Computed values

formula	space group	theory	result
Mg4Rh3	I4/mmm	DFT (r2SCAN)	mean Bader basin volume V_Bader of Mg 5.9 Å^3; mean Bader basin volume V_Bader of Rh 28.6 Å^3
tetragonal Ga₂Au₂Sr	P4/nmm	DFT (r2SCAN)	spectral width of the hyperbolic regime 0.00 eV; average interband dielectric loss factor ε″ over the 800–2500 nm band 40
monoclinic BaHI₃O₉	P2₁/c	DFT (r2SCAN)	mean Bader charge on barium atoms 1.71 e; mean Bader charge on hydrogen atoms 0.63 e; mean Bader charge on iodine atoms 2.69 e; mean Bader charge on oxygen atoms -1.16 e
tetragonal ordered Ta₀.₅Nb₀.₅Ir₃	P4/mmm	DFT (r2SCAN)	lightness (L*) 82; CIELAB red-green coordinate a* 0.00; colour coordinate b* -1; C* (CIELAB color) 1